{"formula": "added carbon atom in amorphous Ta4N5", "case": "single cell, most stable site, neighbours Ta 2.11, 2.19, 2.19, 2.27, 2.27 Å", "xc": "r2SCAN meta-GGA", "remark": "a most stable site has a host atom moved to another place, and a lower one may have been missed; a learned potential made the glass", "lowest of the three C vibrational frequencies with host atoms fixed [cm-1]": 438, "ν2 of C (fixed host, ν1 ≤ ν2 ≤ ν3) [cm-1]": 580, "wavenumber of the highest of three localised carbon modes in a rigid host [cm-1]": 677}
{"formula": "added carbon atom in amorphous Ta4N", "case": "single cell, most stable site, Ta neighbors at 2.14, 2.16, 2.21, 2.24, 2.27, 2.30 Å", "xc": "r2SCAN meta-GGA", "remark": "a learned potential made the glass", "lowest of the three C vibrational frequencies with host atoms fixed [cm-1]": 437, "ν2 of C (fixed host, ν1 ≤ ν2 ≤ ν3) [cm-1]": 607, "wavenumber of the highest of three localised carbon modes in a rigid host [cm-1]": 689}